DFT results

| Crystal | Symmetry | Method | Remark | Energy of mixing ΔE_mix (reference states: ZrO2 and TiO2, both in space group P42/nmc) [meV per atom] |
|---|---|---|---|---|
| ZrTi3O8 | I-42m | DFT-PBE | doubtful: the cell and its end members may not have kept one structure | -6.842 |
| Zr3TiO8 | I-42m | SevenNet-0 (machine-learned potential) | - | -30.68 |